formula	symmetry	case	theory	result
MnGa3Al4O12	P-1	-	r2SCAN+U	formation energy -2.73 eV per atom
Ag₅Sb₄O₁₂	R3m, rhombohedral	-	r²SCAN	formation energy -1.04 eV per atom
LiVO₃	Pnma, orthorhombic	-	r²SCAN	formation energy -2.48 eV per atom
Ca3PbTi4O12	R-3	(0001) surface	r²SCAN	surface energy 0.03 J/m²
ordered Hf₂.₅Zr₀.₅S₄	Cm, monoclinic	-	revTPSS	volume 19.1 Å³ per atom
γ-CaP₂O₆	-	-	TASK	calculated excess of the least direct gap over the band gap in TASK 0.11 eV
Cs₄RbLi₄Te₄	I4/mmm, tetragonal	-	r2SCAN+rVV10	mean surface energy of the equilibrium shape 0.18 J/m²; share of the equilibrium shape on its main form of face 59 %; flatness of the equilibrium shape 2.92; elongation of the equilibrium shape 1; sphericity of the equilibrium shape 0.75; formation energy of a 5 nm particle -1.077 eV per atom
DyRuB₂	Pnma, orthorhombic	neutral Dy vacancy (V_Dy), μ_Dy at the Dy-rich limit	r²SCAN	formation energy 4.25 eV